First-principles data

We ran PBEsol on InGa$_{3}$Sb$_{3}$As [Cm, no. 8] and found that its volume is 28 Å³/atom.

When PdSe$_{2}$F [C222$_{1}$, no. 20] (ε_[100] = +2%, uniaxial) is calculated with r2SCAN+rVV10, the volume is 19 Å³/atom.